Relaxed structures from a DFT study of these cases:
- an O vacancy with added Cl near the interface of orthorhombic HfO2(100) on amorphous SiO2
- an O vacancy near the interface of orthorhombic HfO2(100) on amorphous SiO2

They can include metastable forms and reference structures, such as a clean host or a free molecule. Learned potentials proposed many of the starting structures, and made any amorphous part.

A periodic cell (ClHf50O173Si37, charge +3), relaxed in r2SCAN:
261
Lattice="11.2608 0 0 0.0512 11.2991 0 0 0 25.829" pbc="T T T"
O 9.625 7.993 0.05
O 11.163 10.234 0.042
O 6.695 1.081 0.131
O 2.863 6.025 0.176
O 4.93 7.642 0.224
O 9.255 1.885 0.272
O 7.223 8.836 0.294
O 4.837 4.122 0.444
O 0.313 6.76 0.363
O 2.447 10.924 0.405
Hf 2.418 1.838 0.927
Hf 9.067 4.107 0.929
Hf 1.078 4.94 0.9
Hf 3.545 9.295 1.082
Hf 11.246 8.586 1.196
Hf 6.801 10.694 1.238
Hf 5.885 2.776 1.349
Hf 4.615 5.872 1.269
Hf 10.423 0.609 1.418
Hf 8.189 7.382 1.427
O 4.229 1.576 1.799
O 10.861 3.682 1.832
O 8.751 10.683 1.767
O 6.543 6.171 1.895
O 1.848 8.42 1.912
O 7.679 3.314 2.418
O 2.027 3.396 2.425
O 5.344 10.053 2.426
O 0.949 1.088 2.46
O 8.859 5.578 2.593
O 9.9 7.896 2.581
O 6.482 1.009 2.72
O 3.255 5.57 2.68
O 4.157 7.89 2.67
O 11.001 10.188 2.685
O 0.734 6.094 2.981
O 9.769 1.607 3.121
O 5.305 3.945 3.069
O 7.486 8.587 3.053
O 3.029 10.663 3.051
Hf 4.611 0.5 3.594
Hf 0.27 2.832 3.582
Hf 7.028 5.08 3.628
Hf 2.41 7.286 3.595
Hf 9.236 9.651 3.704
Hf 7.928 1.797 3.996
Hf 3.423 4.043 3.99
Hf 10.27 6.267 4.005
Hf 5.629 8.545 3.972
Hf 1.269 10.829 3.969
O 3.476 1.936 4.478
O 10.296 4.2 4.533
O 5.802 6.475 4.513
O 1.262 8.735 4.536
O 8.06 11.039 4.554
O 0.51 1.276 5.04
O 7.279 3.539 5.062
O 2.742 5.791 5.123
O 9.529 8.065 5.076
O 5.038 10.303 5.056
O 1.657 3.531 5.197
O 8.422 5.794 5.23
O 6.136 1.282 5.297
O 3.932 8.034 5.299
O 10.664 10.325 5.255
O 4.649 4.225 5.743
O 6.91 8.771 5.743
O 9.122 1.999 5.775
O 0.158 6.492 5.758
O 2.437 11.013 5.759
Hf 2.305 1.782 6.233
Hf 0.077 8.582 6.242
Hf 9.074 4.057 6.26
Hf 4.56 6.293 6.252
Hf 6.808 10.836 6.259
Hf 10.319 0.601 6.572
Hf 5.859 2.853 6.616
Hf 1.369 5.096 6.616
Hf 8.092 7.378 6.578
Hf 3.625 9.616 6.63
O 4.123 1.715 7.201
O 10.884 3.96 7.203
O 6.387 6.211 7.165
O 1.893 8.483 7.196
O 8.629 10.755 7.183
O 0.823 1.121 7.62
O 7.62 3.413 7.716
O 3.146 5.613 7.689
O 9.86 7.916 7.667
O 5.4 10.169 7.713
O 2.015 3.339 7.839
O 11.01 10.141 7.812
O 6.505 1.125 7.929
O 8.775 5.636 7.861
O 4.236 7.919 7.942
O 9.727 1.714 8.431
O 5.286 3.929 8.426
O 0.768 6.217 8.381
O 7.49 8.47 8.412
O 3.054 10.768 8.387
Hf 0.204 2.826 8.85
Hf 9.187 9.671 8.827
Hf 4.707 0.627 8.899
Hf 6.926 5.2 8.893
Hf 2.463 7.353 8.879
Hf 1.198 10.836 9.136
Hf 3.464 4.005 9.241
Hf 10.174 6.402 9.186
Hf 7.884 1.901 9.28
Hf 5.672 8.599 9.308
O 5.681 6.549 9.815
O 1.323 8.752 9.819
O 3.533 1.942 9.944
O 10.486 4.358 10.006
O 8.215 11.172 9.976
O 0.541 1.242 10.19
O 2.75 5.737 10.245
O 9.557 8.117 10.26
O 10.651 10.305 10.309
O 1.605 3.466 10.378
O 7.292 3.683 10.393
O 8.407 5.905 10.384
O 4.979 10.4 10.357
O 6.156 1.413 10.566
O 3.881 8.11 10.713
O 6.889 8.901 11.029
O 2.237 10.943 11.012
O 9.111 2.178 11.111
O 4.6 4.22 11.077
O 0.128 6.607 11.075
Hf 11.294 8.648 11.401
Hf 2.182 1.696 11.484
Hf 9.045 4.209 11.455
Hf 9.892 0.381 11.609
Hf 1.16 4.978 11.6
Hf 4.388 6.257 11.569
Hf 6.755 10.921 11.632
Hf 8.079 7.459 11.829
Hf 3.574 9.8 11.884
Hf 5.982 3.007 12.048
O 6.354 6.038 12.253
O 1.947 8.665 12.629
O 8.444 10.96 12.593
O 2.434 6.087 12.741
O 3.532 0.822 12.817
O 2.25 3.429 12.832
O 10.765 4.257 12.794
O 9.741 8.079 12.843
O 8.77 5.744 12.91
O 10.896 10.155 12.852
O 6.139 1.183 13.061
Cl 0.259 1.428 13.09
O 5.183 10.253 13.126
O 7.684 3.596 13.237
O 4.569 7.113 13.51
O 4.753 3.342 13.575
O 7.184 8.001 13.596
Si 4.837 0.478 13.746
Si 6.124 6.829 13.732
O 2.251 9.649 13.713
Si 10.148 9.202 13.947
Si 3.254 3.491 14.135
Si 7.987 4.96 14.083
Si 10.883 4.501 14.404
Si 2.243 6.104 14.379
O 0.64 5.718 14.574
O 6.755 5.702 14.802
O 0.131 8.555 14.772
O 3.116 4.9 14.938
O 11.255 3.148 15.112
Si 1.666 8.834 15.101
O 9.07 9.614 15.061
O 2.824 2.371 15.242
O 9.35 4.973 15.191
O 2.46 7.455 15.211
O 4.7 0.678 15.348
O 0.397 0.545 15.959
Si 3.996 1.879 16.255
Si 11.084 2.015 16.256
O 4.943 3.194 16.429
O 9.556 7.433 16.448
O 1.791 9.728 16.416
O 9.495 1.835 16.506
Si 9.178 9.038 16.589
Si 9.526 5.88 16.777
Si 0.591 10.645 17.055
O 7.387 3.153 17.178
O 10.457 9.806 17.244
O 10.843 5.13 17.294
O 7.77 9.215 17.374
O 0.546 2.681 17.535
Si 5.911 3.611 17.653
O 3.527 1.467 17.754
Si 8.593 2.28 17.779
O 8.366 5.539 17.767
O 5.914 5.181 18.091
Si 11.006 3.837 18.326
O 1.023 11.281 18.462
O 7.999 1.002 18.551
O 9.56 3.207 18.718
Si 7.051 8.948 18.845
O 5.481 2.719 18.923
Si 7.205 5.829 18.865
O 5.442 9.058 19.129
Si 4.139 1.869 19.236
O 7.325 7.394 19.157
O 0.613 4.28 19.56
O 1.258 6.887 19.715
O 10.018 0.021 19.829
O 7.784 9.989 19.839
Si 8.434 0.146 19.86
Si 0.347 10.935 19.903
O 4.564 0.53 20.007
O 0.493 9.347 20.02
O 3.239 2.713 20.309
O 7.439 5.085 20.269
O 3.05 8.768 20.367
Si 1.168 5.459 20.479
Si 1.524 8.252 20.562
Si 4.662 8.815 20.559
O 2.653 5.146 20.984
O 0.962 0.438 21.116
O 5.1 4.329 21.124
O 8.051 0.958 21.176
O 5.156 7.462 21.304
Si 3.585 3.909 21.39
Si 4.661 0.224 21.604
Si 6.598 4.647 21.591
O 5.082 9.961 21.627
O 0.167 5.572 21.738
O 1.072 7.998 22.104
O 7.298 3.323 22.169
O 3.263 0.464 22.324
O 5.742 1.167 22.347
Si 7.256 1.726 22.321
Si 1.69 0.667 22.526
O 6.501 5.799 22.731
Si 5.453 7.034 22.843
Si 0.437 6.7 22.863
O 3.424 3.642 22.989
O 1.399 2.144 23.126
O 4.086 6.688 23.632
O 8.032 1.424 23.718
O 10.335 6.848 23.704
O 6.162 8.222 23.72
O 1.254 10.888 23.65
O 1.594 6.256 23.883
Si 2.538 2.842 24.086
Si 2.832 6.968 24.651
O 3.328 1.734 24.944
Si 7.886 1.922 25.219
O 2.654 8.494 25.167
Si 5.864 8.674 25.223
Si 1.153 11.07 25.232
Si 10.123 6.451 25.269
O 1.887 3.58 25.446
O 10.619 4.786 25.481
O 7.404 3.421 25.61
O 5.192 10.099 25.625
O 0.593 1.24 25.762
O 8.584 5.894 25.822

A periodic cell (ClHf50O173Si37, charge -1), relaxed in r2SCAN:
261
Lattice="11.2608 0 0 0.0512 11.2991 0 0 0 25.829" pbc="T T T"
O 9.649 7.973 0.018
O 11.162 10.212 0.024
O 6.706 1.07 0.121
O 2.879 6.011 0.14
O 4.943 7.628 0.193
O 9.275 1.883 0.257
O 0.351 6.763 0.316
O 7.243 8.836 0.262
O 4.864 4.131 0.402
O 2.448 10.912 0.378
Hf 2.405 1.832 0.947
Hf 9.081 4.104 0.935
Hf 1.1 4.959 0.967
Hf 3.556 9.3 1.098
Hf 11.263 8.572 1.193
Hf 6.816 10.687 1.244
Hf 5.881 2.781 1.342
Hf 4.628 5.867 1.273
Hf 10.428 0.605 1.425
Hf 8.206 7.369 1.406
O 8.763 10.696 1.734
O 4.231 1.578 1.768
O 10.874 3.662 1.815
O 6.566 6.165 1.855
O 1.87 8.398 1.873
O 0.961 1.074 2.438
O 7.686 3.297 2.393
O 2.025 3.377 2.421
O 5.334 10.029 2.381
O 3.22 5.54 2.633
O 8.873 5.57 2.555
O 4.172 7.852 2.619
O 9.91 7.886 2.556
O 6.47 0.999 2.704
O 11.007 10.184 2.652
O 0.731 6.078 2.927
O 5.306 3.97 3.016
O 7.502 8.606 2.985
O 3.034 10.646 2.996
O 9.773 1.601 3.097
Hf 4.612 0.492 3.597
Hf 0.272 2.828 3.599
Hf 7.057 5.067 3.633
Hf 2.441 7.272 3.603
Hf 9.256 9.652 3.71
Hf 5.664 8.528 3.943
Hf 7.931 1.783 4.01
Hf 3.439 4.036 4.007
Hf 10.279 6.26 4.014
Hf 1.277 10.822 3.968
O 3.484 1.936 4.44
O 10.298 4.193 4.489
O 5.83 6.461 4.452
O 1.262 8.735 4.462
O 8.061 11.033 4.511
O 0.514 1.273 5.007
O 7.276 3.528 5.034
O 9.541 8.065 5.043
O 5.06 10.281 4.984
O 2.756 5.773 5.089
O 1.668 3.526 5.184
O 8.454 5.785 5.194
O 3.949 7.987 5.183
O 10.685 10.33 5.207
O 6.135 1.266 5.288
O 9.133 1.994 5.73
O 4.663 4.198 5.71
O 0.175 6.477 5.704
O 6.925 8.763 5.676
O 2.465 11.022 5.706
Hf 2.282 1.797 6.246
Hf 0.089 8.59 6.241
Hf 9.085 4.049 6.28
Hf 4.589 6.282 6.257
Hf 6.816 10.846 6.299
Hf 3.653 9.559 6.531
Hf 10.336 0.605 6.598
Hf 1.384 5.103 6.648
Hf 8.102 7.39 6.587
Hf 5.867 2.818 6.669
O 1.94 8.353 7.016
O 10.914 3.936 7.144
O 6.44 6.178 7.08
O 8.654 10.766 7.14
O 4.069 1.714 7.206
O 0.848 1.13 7.585
O 9.901 7.901 7.62
O 5.378 10.175 7.612
O 7.633 3.413 7.675
O 3.184 5.612 7.651
O 11.049 10.156 7.741
O 8.792 5.643 7.837
O 4.325 7.89 7.789
O 6.468 1.14 7.938
O 2.029 3.366 7.882
O 0.796 6.188 8.335
O 7.513 8.508 8.319
O 3.039 10.418 8.306
O 9.747 1.742 8.363
O 5.303 3.98 8.37
Hf 2.526 7.422 8.806
Hf 9.255 9.671 8.835
Hf 4.391 0.52 8.924
Hf 0.211 2.814 8.892
Hf 6.954 5.218 8.892
Hf 10.216 6.405 9.182
Hf 1.27 10.824 9.197
Hf 7.88 1.857 9.289
Hf 3.533 4.033 9.29
Hf 5.686 8.69 9.278
O 1.195 8.656 9.593
O 5.7 6.603 9.679
O 10.467 4.344 9.908
O 8.332 11.176 9.907
O 0.435 1.242 10.196
O 4.023 2.15 10.237
O 2.744 5.797 10.168
O 9.565 8.11 10.223
O 7.279 3.692 10.335
O 10.685 10.297 10.266
O 5.117 10.462 10.256
O 8.434 5.904 10.382
O 1.744 3.411 10.476
O 3.858 8.187 10.51
O 6.424 1.385 10.703
O 6.967 8.894 10.949
O 4.673 4.446 11.039
O 0.101 6.556 11
O 9.159 2.216 11.106
Hf 2.321 1.416 11.197
O 2.005 10.596 11.171
Hf 4.414 6.443 11.443
Hf 0.199 8.658 11.403
Hf 9.028 4.212 11.477
Hf 1.272 5.088 11.511
Hf 9.929 0.383 11.562
Hf 6.707 10.882 11.697
Hf 8.203 7.501 11.817
Hf 5.859 2.958 11.918
O 6.348 6.36 12.124
O 1.8 8.27 12.432
Hf 3.277 9.57 12.384
O 10.861 4.209 12.572
O 8.437 11.038 12.556
O 3.458 0.665 12.777
O 2.665 5.947 12.75
O 10.864 10.185 12.823
O 9.898 8.023 12.867
Cl 0.445 1.347 12.997
O 8.723 5.731 12.956
O 6.024 1.222 13.103
O 7.423 3.719 13.149
O 5.236 10.235 13.155
O 4.558 7.591 13.261
O 4.483 3.264 13.408
O 1.871 3.611 13.361
Si 6.085 7.145 13.578
O 7.282 8.181 13.56
Si 4.762 0.427 13.736
Si 10.25 9.195 13.948
Si 0.382 4.035 13.978
Si 7.772 5.047 14.093
Si 3.24 3.583 14.314
O 2.71 9.887 14.286
Si 2.306 6.131 14.378
O 0.747 5.553 14.474
O 6.45 5.893 14.593
O 0.254 8.749 14.842
O 10.996 3.041 15.012
O 9.107 9.572 15.037
O 3.282 5.027 15.055
O 2.444 7.455 15.247
Si 1.816 8.955 15.22
O 4.632 0.672 15.356
O 2.816 2.472 15.43
O 8.714 4.95 15.424
O 0.364 0.431 15.944
Si 11.047 1.918 16.177
Si 4.021 1.847 16.309
O 9.451 7.367 16.424
O 9.487 1.689 16.547
O 5.033 3.126 16.479
Si 9.117 8.961 16.546
Si 9.347 5.776 16.684
O 1.694 9.582 16.735
O 10.743 5.061 17.112
Si 0.466 10.569 17.107
O 7.447 3.104 17.313
O 7.682 9.148 17.339
O 10.307 9.772 17.322
O 0.569 2.685 17.373
Si 5.971 3.578 17.712
O 3.578 1.436 17.827
Si 8.664 2.207 17.826
O 8.51 5.567 18.03
O 5.981 5.153 18.124
Si 11.027 3.846 18.161
O 0.689 0.099 18.476
O 8.077 0.929 18.606
O 9.673 3.119 18.723
Si 6.999 8.915 18.814
Si 7.238 5.812 18.948
O 5.495 2.736 19.005
O 5.392 9.08 19.128
O 7.218 7.383 19.227
Si 4.167 1.865 19.297
O 0.66 4.344 19.378
O 1.29 6.92 19.678
O 7.739 9.926 19.836
Si 8.377 0.076 19.938
O 0.55 9.385 19.991
Si 0.276 10.959 19.956
O 4.617 0.548 20.094
O 9.987 11.214 20.182
O 3.237 2.692 20.36
O 7.424 5.079 20.37
Si 1.165 5.467 20.382
O 3.063 8.771 20.433
Si 1.53 8.266 20.552
Si 4.674 8.818 20.58
O 2.632 5.136 20.938
O 0.982 0.477 21.106
O 7.836 0.913 21.181
O 5.067 4.348 21.177
O 5.185 7.46 21.306
Si 3.551 3.917 21.415
Si 4.653 0.208 21.683
Si 6.564 4.637 21.66
O 0.167 5.56 21.653
O 5.101 9.952 21.665
O 1.016 7.993 22.07
O 7.231 3.297 22.241
O 3.232 0.411 22.355
Si 7.183 1.701 22.39
Si 1.667 0.673 22.54
O 5.668 1.155 22.512
O 6.486 5.791 22.793
Si 0.434 6.663 22.815
Si 5.454 7.043 22.854
O 3.374 3.676 23.011
O 1.387 2.154 23.132
O 4.075 6.702 23.603
O 1.204 10.889 23.639
O 8.053 1.396 23.726
O 10.337 6.785 23.668
O 6.17 8.236 23.708
O 1.61 6.246 23.819
Si 2.515 2.849 24.117
Si 2.823 6.967 24.636
O 3.315 1.727 24.933
O 2.657 8.493 25.132
Si 7.902 1.912 25.229
Si 5.871 8.675 25.22
Si 1.144 11.059 25.23
Si 10.149 6.429 25.255
O 1.883 3.575 25.476
O 10.647 4.782 25.494
O 7.42 3.414 25.586
O 5.199 10.099 25.602
O 0.59 1.23 25.746
O 8.601 5.879 25.786

A periodic cell (ClHf50O173Si37, charge +3), relaxed in r2SCAN:
261
Lattice="11.2608 0 0 0.0512 11.2991 0 0 0 25.829" pbc="T T T"
O 11.164 10.234 0.032
O 6.714 1.067 0.13
O 2.86 6.018 0.173
O 4.934 7.648 0.193
O 9.275 1.887 0.301
O 0.322 6.743 0.333
O 7.234 8.829 0.258
O 4.85 4.113 0.443
O 2.456 10.912 0.392
Hf 2.433 1.83 0.923
Hf 9.087 4.09 0.928
Hf 1.084 4.934 0.914
Hf 3.546 9.268 1.035
Hf 4.625 5.876 1.239
Hf 11.258 8.57 1.156
Hf 6.816 10.676 1.226
Hf 5.899 2.765 1.342
Hf 10.441 0.598 1.421
Hf 8.203 7.368 1.379
O 8.77 10.677 1.749
O 4.242 1.566 1.791
O 10.878 3.665 1.845
O 6.559 6.157 1.867
O 1.854 8.405 1.891
O 7.699 3.296 2.416
O 2.044 3.378 2.439
O 5.343 10.044 2.395
O 0.965 1.073 2.471
O 9.912 7.88 2.536
O 8.876 5.564 2.567
O 4.172 7.87 2.616
O 6.499 0.991 2.715
O 3.288 5.553 2.671
O 11.016 10.17 2.673
O 0.755 6.074 2.954
O 7.501 8.593 3.001
O 9.793 1.588 3.133
O 5.328 3.91 3.072
O 3.035 10.648 3.053
Hf 4.616 0.49 3.574
Hf 0.293 2.811 3.586
Hf 7.046 5.063 3.603
Hf 2.434 7.276 3.566
Hf 9.255 9.636 3.674
Hf 5.643 8.541 3.917
Hf 7.946 1.779 3.986
Hf 3.443 4.024 3.981
Hf 10.287 6.255 3.972
Hf 1.276 10.816 3.963
O 3.491 1.918 4.485
O 10.321 4.185 4.523
O 5.821 6.469 4.472
O 1.263 8.715 4.5
O 8.087 11.022 4.529
O 9.556 8.047 5.026
O 5.063 10.29 5.013
O 0.52 1.266 5.07
O 7.306 3.524 5.05
O 2.752 5.778 5.107
O 1.685 3.51 5.211
O 8.443 5.779 5.184
O 3.94 8.026 5.218
O 6.162 1.264 5.293
O 10.685 10.312 5.267
O 4.675 4.218 5.725
O 0.164 6.465 5.74
O 6.934 8.763 5.681
O 2.443 11.008 5.748
O 9.138 1.971 5.79
Hf 2.314 1.763 6.245
Hf 9.102 4.038 6.225
Hf 4.585 6.296 6.201
Hf 0.103 8.562 6.218
Hf 6.853 10.817 6.227
Hf 8.107 7.372 6.517
Hf 10.353 0.586 6.599
Hf 5.869 2.84 6.591
Hf 1.384 5.082 6.604
Hf 3.652 9.606 6.559
O 6.413 6.192 7.104
O 1.94 8.436 7.106
O 4.134 1.721 7.194
O 10.909 3.915 7.191
O 8.664 10.74 7.175
O 9.876 7.903 7.604
O 5.412 10.164 7.627
O 0.859 1.1 7.699
O 7.64 3.406 7.695
O 3.186 5.592 7.664
O 8.774 5.624 7.794
O 4.299 7.911 7.831
O 11.042 10.133 7.85
O 6.531 1.108 7.925
O 2.012 3.338 7.88
O 7.524 8.486 8.333
O 5.31 3.905 8.407
O 0.799 6.2 8.363
O 3.072 10.724 8.354
O 9.758 1.694 8.48
Hf 2.543 7.367 8.793
Hf 9.229 9.633 8.815
Hf 4.741 0.567 8.869
Hf 0.196 2.825 8.89
Hf 6.944 5.207 8.852
Hf 10.172 6.342 9.088
Hf 3.491 3.995 9.202
Hf 5.709 8.629 9.24
Hf 1.251 10.792 9.191
Hf 7.865 1.963 9.252
O 1.301 8.715 9.643
O 5.657 6.533 9.693
O 3.579 1.902 9.945
O 10.371 4.317 9.851
O 8.329 11.214 9.958
O 2.746 5.751 10.191
O 9.603 8.062 10.169
O 5.167 10.383 10.221
O 0.529 1.216 10.367
O 7.282 3.728 10.37
O 8.401 5.952 10.364
O 10.744 10.255 10.439
O 1.684 3.438 10.482
O 6.204 1.431 10.569
O 3.871 8.104 10.572
O 7.001 8.906 10.929
O 4.612 4.248 11.036
O 2.458 10.85 11.024
O 9.057 2.251 11.121
O 11.277 6.465 11.051
Hf 0.168 8.474 11.303
Hf 9.722 0.438 11.406
Hf 2.295 1.556 11.432
Hf 4.47 6.315 11.428
Hf 9.029 4.305 11.466
Hf 1.294 5.072 11.551
Hf 6.655 10.913 11.637
Hf 8.232 7.587 11.812
Hf 5.977 3.044 12.039
O 6.405 6.329 12.126
Hf 3.413 9.413 12.266
O 10.886 3.906 12.441
O 1.74 8.388 12.385
O 8.404 10.98 12.553
O 9.875 8.7 12.731
O 2.687 5.926 12.757
O 3.426 1.024 13.033
O 8.874 5.873 12.964
O 6.055 1.265 13.068
O 7.564 3.836 13.148
O 5.171 10.362 13.051
O 1.927 3.344 13.244
O 4.6 7.595 13.191
O 10.639 11.22 13.35
Cl 1.001 0.357 13.477
O 4.622 3.438 13.499
O 7.29 8.243 13.514
Si 6.125 7.163 13.562
Si 4.79 0.51 13.799
Si 0.391 3.776 13.857
Si 10.168 9.638 14.037
Si 7.908 5.16 14.118
O 0.684 5.346 14.213
O 2.947 9.732 14.229
Si 3.28 3.5 14.335
Si 2.202 6.032 14.352
O 6.556 5.966 14.6
O 0.314 9.147 14.6
O 11.061 2.679 14.8
O 3.111 4.931 15.078
O 2.166 7.387 15.145
Si 1.858 8.983 15.131
O 9.067 9.72 15.181
O 4.784 0.71 15.408
O 2.88 2.377 15.424
O 8.829 4.978 15.42
O 0.301 0.352 16.072
Si 10.992 1.844 16.21
O 9.515 7.404 16.317
Si 4.102 1.865 16.376
O 9.424 1.725 16.526
O 5.011 3.218 16.501
Si 9.149 8.962 16.646
Si 9.41 5.833 16.703
O 1.757 9.531 16.654
O 10.803 5.103 17.089
Si 0.554 10.476 17.195
O 0.545 2.712 17.29
O 7.443 3.22 17.265
O 7.731 9.104 17.433
O 10.411 9.661 17.397
Si 5.976 3.683 17.728
Si 8.613 2.28 17.814
O 3.65 1.43 17.861
O 8.546 5.691 18.028
Si 11.044 3.871 18.141
O 6.019 5.254 18.139
O 0.962 11.25 18.544
O 7.97 1.038 18.6
O 9.669 3.175 18.673
Si 7.015 8.933 18.916
O 5.523 2.813 19.003
Si 7.285 5.868 19
O 5.398 9.066 19.153
Si 4.237 1.894 19.332
O 0.703 4.329 19.346
O 7.28 7.42 19.382
O 1.242 6.923 19.684
O 9.962 0.035 19.917
Si 8.38 0.169 19.902
O 7.725 10.023 19.869
Si 0.287 10.944 19.987
O 4.738 0.592 20.115
O 0.426 9.361 20.16
O 3.267 2.701 20.365
O 7.467 5.042 20.369
Si 1.171 5.457 20.373
O 3.007 8.801 20.377
Si 1.495 8.252 20.585
Si 4.616 8.812 20.577
O 2.643 5.15 20.93
O 0.921 0.493 21.153
O 7.973 0.992 21.201
O 5.085 4.373 21.17
O 5.09 7.444 21.308
Si 3.572 3.939 21.407
O 0.172 5.506 21.649
Si 4.689 0.209 21.695
Si 6.584 4.64 21.664
O 5.034 9.932 21.675
O 1.098 7.913 22.124
O 3.252 0.49 22.317
O 7.213 3.305 22.294
Si 7.234 1.706 22.407
Si 1.684 0.692 22.541
O 5.753 1.079 22.545
O 6.492 5.816 22.777
Si 0.443 6.593 22.819
Si 5.426 7.036 22.839
O 3.399 3.689 23.009
O 1.395 2.16 23.161
O 4.069 6.678 23.637
O 1.261 10.891 23.649
O 8.108 1.405 23.747
O 10.338 6.747 23.66
O 6.142 8.24 23.688
O 1.585 6.159 23.87
Si 2.544 2.856 24.101
Si 2.798 6.933 24.629
O 3.345 1.74 24.944
O 2.616 8.463 25.144
Si 7.915 1.908 25.236
Si 10.135 6.415 25.237
Si 5.869 8.682 25.192
Si 1.158 11.068 25.227
O 1.903 3.569 25.478
O 10.636 4.756 25.49
O 7.419 3.406 25.615
O 5.197 10.102 25.605
O 0.605 1.235 25.771
O 8.598 5.869 25.799
O 9.64 7.971 25.825
